First-principles data

WRe (Pm-3m)
functional: revPBE
remark: doubtful
⟨vF⟩: 5.877 10⁵ m/s

Ag (Fm-3m)
functional: MS2
⟨vF⟩: 14.21 10⁵ m/s

NbRu2Ti (Fm-3m)
functional: MS2
⟨vF⟩: 3.323 10⁵ m/s

beta-LiAg (Pm-3m)
functional: r2SCAN
remark: doubtful
⟨vF⟩: 9.470 10⁵ m/s

L11 PtCu (R-3m), +4.5% uniaxial strain along [0001], other dimensions held
functional: PBE
⟨vF⟩: 7.550 10⁵ m/s
strain energy Es: 21.64 meV atom⁻¹

D022 TaGa3
functional: optB88-vdW
remark: doubtful
⟨vF⟩: 3.676 10⁵ m/s

L10 NiCu (P4/mmm)
functional: PBEsol
⟨vF⟩: 2.919 10⁵ m/s
direction-averaged ωp: 5.862 eV
unscreened plasma energy in the basal plane: 6.106 eV
bare c-axis plasma frequency ωp,c: 5.341 eV
ρ0λ averaged over transport directions: 6.521 10⁻¹⁶ Ω m²
ab-plane ρ × λ: 5.816 10⁻¹⁶ Ω m²

divanadium carbide (P-3m1)
functional: PBE
remark: doubtful
⟨vF⟩: 1.959 10⁵ m/s

fcc Ca (Fm-3m), at 3 GPa
functional: WC
⟨vF⟩: 3.012 10⁵ m/s

B2 IrAl (Pm-3m), at 2.5 GPa
functional: MS2
⟨vF⟩: 4.861 10⁵ m/s

β1-trinickel silicide, -0.8% strain applied along the [110] axis
functional: LDA
⟨vF⟩: 1.692 10⁵ m/s

dicobalt phosphide (Fm-3m), constrained to the Ir2P lattice
functional: PBE
⟨vF⟩: 3.323 10⁵ m/s
largest atomic spin magnetic moment: 0.000 μB